Computed values

With MACE-MPA-0 (machine-learned potential), we obtain for a neutral P vacancy (site 6 of 7) in Ga7AlP7As (Cm) (32-atom cell, from the pure elements) a formation enthalpy of 2.7 eV.